Calculated properties

GGA-PBE gives an atomically thin sheet of Re2 S5 Se1 Ta1 (uniaxial strain εyy = -1.2%, y in-plane and ⊥ shortest lattice vector) (remark: doubtful: the average over energy may be far from the value at the Fermi level itself, and can even change the other way) a density of states within about 0.2 eV of the Fermi energy of 0.427 states/eV per atom.
GGA-PBE predicts that a sheet of VSe2 (remark: doubtful) has a density of states within about 0.2 eV of the Fermi energy of 0.517 states/eV per atom, a spin polarization ratio near the Fermi energy of -11.72 % and a largest local spin magnetic moment μ_spin of 0.614 Bohr magnetons.
rev-vdW-DF2 predicts that orthorhombic Ge1 Si1 Ta1 Ti1 [Pmmm] ((001) in-plane biaxial strain of +1%) has a density of states within about 0.2 eV of the Fermi energy of 0.476 states/eV per atom, an E(ε) − E(0) of 1.897 meV per atom and a mean in-plane stress (negative in compression) of 1.804 GPa.
GGA-PBEsol gives TaNiSi [F-43m] a density of states within about 0.2 eV of the Fermi energy of 0.748 states/eV per atom and a mean Fermi speed of 3.719 10⁵ m/s.
r²SCAN predicts that cubic Ga1 Sb1 [Pm-3m] (with the lattice vectors of InSb) has a density of states within about 0.2 eV of the Fermi energy of 0.569 states/eV per atom.
SCAN predicts that WC [P63mc] has a density of states within about 0.2 eV of the Fermi energy of 0.239 states/eV per atom and a mean Fermi speed of 3.535 10⁵ m/s.
GGA-PBEsol predicts that orthorhombic Ir2 Mn5 Mo1 [Amm2] ((010) in-plane biaxial strain of -0.8%) has a density of states within about 0.2 eV of the Fermi energy of 1.115 states/eV per atom, an E(ε) − E(0) of 3.053 meV per atom and a mean in-plane stress (negative in compression) of -4.892 GPa.
GGA-PBE predicts that TiMoN [I41md] (+2.4% uniaxial strain along [100]) has a density of states within about 0.2 eV of the Fermi energy of 0.787 states/eV per atom, an E(ε) − E(0) of 6.628 meV per atom and a σ_uniaxial (tensile > 0) of 7.276 GPa.